Computed values

crystal	symmetry	system	functional	remark	result
hydroxyl-covered hexagonal La2O3(0001) bearing 10.0 OH groups per square nanometer	-	surface O atom (bonded to H and 2 La, and to Zr of the adsorbate; level with the adsorbate-free surface's top heavy atom) beside the adsorbed product of the step O-H* + O-Zr(NMe2)3* → (O)2Zr(NMe2)2* + HNMe2 (earlier: Zr(NMe2)4 binds at O-H and loses NMe2 as HNMe2), surface coverage 0.83 nm⁻²	r2SCAN on r2SCAN+rVV10 geometries	one of several forms of this termination; the surface is metastable, as it has a lower form; the product may have lower forms	ground-state q_Bader(O) -1.36 e
hydroxylated wurtzite ZnO(10-10) (OH_t 3.0 nm⁻², OH_br 3.0 nm⁻², H2O 3.0 nm⁻²)	-	surface O atom (bonded to Mo of the adsorbate; accepting an H bond from O; 2.0 Å above the adsorbate-free surface's top heavy atom) beside reacted MoF6 (turned into F6MoO (with O from the slab, on Zn)), surface coverage 0.75 nm⁻²	r2SCAN on r2SCAN+rVV10 geometries	other products may be lower; less sure, as electrons probably drifted into a level that the hole pulls down	net Bader charge of the core-ionized oxygen atom, core-hole charge included -0.51 e
bare m-HfO2(-111) surface	-	O atom (in C11H10Co2O5; bonded to C; one of 3 alike) of the adsorbed product of the step CCTBA → CO* + C11H10Co2O5* (CCTBA dissociates at its Co-C bond), surface coverage 0.76 nm⁻²	r2SCAN on r2SCAN+rVV10 geometries	the product may have lower forms; less sure, as electrons probably drifted into a level that the hole pulls down	net Bader charge of the core-ionized oxygen atom, core-hole charge included -0.69 e; ΔN_Bader of the adsorbate (core-hole state minus ground state, overestimates charge transfer) 0.16
HfZrO4 (hafnium zirconate)	Pc	Ta–Sc defect pair (Ta_Hf–Sc_Hf), ferroelectric orthorhombic phase with alternating (001) planes of Hf and Zr, q = 0	r2SCAN meta-GGA	-	Q_O (Bader, single atom at r = 3.4 Å from the defect centre) -1.32 e; Q_O (Bader, single atom at r = 3.5 Å from the defect centre) -1.32 e; Q_O (Bader, single atom at r = 3.6 Å from the defect centre) -1.27 e; Q_O (Bader, single atom at r = 3.8 Å from the defect centre) -1.32 e; Q_O (Bader, single atom at r = 4.9 Å from the defect centre) -1.32 e
hydroxylated (111) surface of bixbyite-type In2O3 with a bridging OH coverage of 3.4 nm⁻²	-	O atom (in C2H5O; bonded to C, and to 2 In of the surface) of the adsorbed product of the step OH* + EtOH → OEt* + H2O, surface coverage 0.56 nm⁻²	r2SCAN on r2SCAN+rVV10 geometries	the product may have lower forms	ground-state q_Bader(O) -1.22 e; net Bader charge of the core-ionized oxygen atom, core-hole charge included -0.74 e; ΔN_Bader of the adsorbate (core-hole state minus ground state, overestimates charge transfer) 0.29
monoclinic ZrO2	P21/c	Rh on Zr's site, charge -3	r2SCAN meta-GGA	-	Bader charge of one O atom 3.1 Å from the defect center (higher value of the 2 types at that distance) -1.23 e; average Bader charge of 2 O atoms 3.2 Å from the defect center -1.31 e; Q_Zr (Bader, single atom at r = 3.5 Å from the defect centre) 2.65 e; average Bader charge of 2 Zr atoms 3.6 Å from the defect center 2.65 e; Q_O (Bader, single atom at r = 3.6 Å from the defect centre) -1.36 e; Q_Zr (Bader, single atom at r = 3.8 Å from the defect centre) 2.62 e
β-gallia	-	Pd substituting for Ga, charge +1, on the Ga site with 6 O at 1.94 to 2.07 Å, atom: O with 2 Ga at 1.86 to 1.97 Å and 1 Pd at 1.99 Å, 2.0 Å from the defect	r2SCAN meta-GGA	-	O Bader charge q (ground state) -1.10 e; O Bader charge variation ΔQ with respect to the perfect lattice 0.20 e
bare MgO(100)	-	surface O atom (bonded to 5 Mg, and to Ti of the adsorbate; 0.2 Å above the adsorbate-free surface's top heavy atom) beside intact adsorbed Ti(OiPr)4, coverage 0.57 per nm²	r2SCAN on r2SCAN+rVV10 geometries	-	ground-state q_Bader(O) -1.41 e; net Bader charge of the core-ionized oxygen atom, core-hole charge included -0.86 e